{"formula": "gahnite (zinc aluminate)", "case": "ion: Zn, by: vacancy, directions: 1", "xc": "HSE06 (on a learned potential's structures, which DFT didn't relax again where its forces were small, with any size correction from that potential's own relaxations, and in HSE06's lattice)", "remark": "here with no correction for the supercell's size", "HSE06 migration energy for vacancy-mediated Zn diffusion along the most favorable pathway [eV]": 0.71}
{"formula": "ZnPSe2S", "sg": "#2", "xc": "HSE06 (on a learned potential's structures, which DFT didn't relax again where its forces were small, with any size correction from that potential's own relaxations, and in HSE06's lattice)", "remark": "here with no correction for the supercell's size", "HSE06 migration energy for vacancy-mediated Zn diffusion along the most favorable pathway [eV]": 0.14}